## tetragonal TaPd(110) surface (P4/nmm), 11.6 Å slab
LDA results
average DOS within approximately ±0.2 eV of the Fermi level: 0.784 states/eV per atom

## orthorhombic Ti₅Nb(110) surface (Amm2), 7.8 Å slab
r2SCAN+SOC results
average DOS within approximately ±0.2 eV of the Fermi level: 1.226 states/eV per atom

## tetragonal cadmium oxide(110) surface (I4/mcm), 10.8 Å slab
HSE06 results
average nearest-neighbour interatomic distance: 2.201 Å
separation of the film's two opposite outermost atomic planes: 8.615 Å
closest atom–atom distance: 2.180 Å

## V4MnIr5 (P4/mmm)
AM05 results
average DOS within approximately ±0.4 eV of the Fermi level: 1.067 states/eV per atom
spin polarization ratio near the Fermi energy: 3.51 %

## monoclinic Sc₈Se₃S₄ (C2/m), neutral Se self-interstitial (Seᵢ), supercell of 30 atoms
r²SCAN results
average DOS within approximately ±0.4 eV of the Fermi level: 0.493 states/eV per atom

## trigonal AgCu₃Al₂ (P3m1), neutral vacant Cu site (Va_Cu) (site 3 of 3), 54-atom cell, chemical potentials of the pure elements
GAM results
remark: doubtful: it includes the strain energy of another functional's geometry
energy of formation: 1.61 eV

## monoclinic Sc₂GaAlN₄(010) surface (C2/m), 4.6 Å slab
EV93 results
conduction band minimum below the vacuum level: 2.55 eV

## orthorhombic BeZnSe₂ (Pmn2₁)
PBEsol results
theoretical direct gap Eg,dir: 2.320 eV

## trigonal HfTi₃Al₂C₂ (P3m1), Mg dopant on a Ti site (Mg_Ti) (site 3 of 3), substituted fraction x = 1/12
MS1 results
average DOS within approximately ±0.4 eV of the Fermi level: 0.406 states/eV per atom

## MoRu₂, slab model of the (0001) surface, ~13 Å thick, outermost Ru replaced by Co
HSE06 results
magnetic moment per atom: 0.64 Bohr magnetons per atom

## Sc2Pd4ZnIn (R-3m)
GAM results
remark: doubtful: it includes the strain energy of another functional's geometry
enthalpy of formation: -0.70 eV/atom

## Ba2CuWO6 (I4/mmm), neutral Ba vacancy, 30-atom cell
HSE06 results
theoretical HOMO-LUMO gap: 0.000 eV
total spin moment per cell: 1.003 μ_B
largest on-site spin moment: 0.705 μ_B

## η2-AlCu, Cd dopant on an Al site (Cd_Al) (next to 5 Al and 6 Cu), substituted fraction x = 1/15
PBEsol results
substitution energy E_sub: 0.54 eV

## triclinic CsLi₂YBr₆ (P1), neutral vacant Br site (Va_Br) (site 6 of 6), 30-atom cell, chemical potentials of the pure elements
BEEF-vdW results
remark: doubtful: it includes the strain energy of another functional's geometry
energy of formation: 4.18 eV

## tetragonal AgIn₃As₂S₂ (P-4m2)
r2SCAN+rVV10 results
theoretical HOMO-LUMO gap: 0.183 eV

## tetragonal Y₄CS₃(100) surface (I4/mmm), 10.8 Å slab
r2SCAN+D3(BJ) results
average DOS within approximately ±0.2 eV of the Fermi level: 0.284 states/eV per atom

## rhombohedral AgMnSe₂ (R3m)
optPBE-vdW results
remark: not the ground state
average DOS within approximately ±0.2 eV of the Fermi level: 0.572 states/eV per atom
average Fermi velocity: 3.149 10⁵ m/s
spin polarization ratio near the Fermi energy: 16.93 %
largest on-site spin moment: 3.538 μ_B

## hexagonal magnesium germanide (P-62m)
HSE12 results
average DOS within approximately ±0.2 eV of the Fermi level: 0.134 states/eV per atom

## MgTl2SnTe4 (I-42m), neutral Sn interstitial, 32-atom cell, from the pure elements
HSE06 results
remark: doubtful
energy of formation: 2.09 eV

## orthorhombic MoWTe₄ (Pmn2₁)
rev-vdW-DF2 results
average DOS within approximately ±0.4 eV of the Fermi level: 0.303 states/eV per atom

## alpha-Sn (Fd-3m), Re substituting for Sn, 1 in 32
HSE06 results
remark: doubtful
average DOS within approximately ±0.4 eV of the Fermi level: 0.203 states/eV per atom

## monoclinic Ga₃PAs₂ (C2/m)
SevenNet-l3i5 (machine-learned potential) results
atomic volume: 18.6 A^3/atom

## InGa5PSb5 (P3m1), Si substituting for Ga (site 1 of 5), 1 in 20
r²SCAN results
lattice parameter along the a axis: 4.318 Å
c-axis length: 21.16 Å
average bond length at the dopant site (4 nearest neighbors): 2.623 Å
volumetric strain based on volume per atom: 0.260 %

## Co2ZnSi (Fm-3m), (110) surface, 7.9 Å film
vdW-DF3-opt2 results
theoretical electronic band gap: 0.00 eV